DFT results

Compound	System	Theory	Remark	Oxygen K-edge photoabsorption cross section at peak 1 of 2 [Mb]	σ_peak (O K-edge, 2nd of 2 peaks) [Mb]
amorphous In-Ga oxide (In:Ga = 3:1)	mean spectrum of 8 random O atoms, defect-free, quenched sample 8, 1 eV broadening, energy scale calibrated to ZnO's measured peak	r2SCAN with a full core hole	not checked against measurements; a learned potential made the glass	0.93	0.76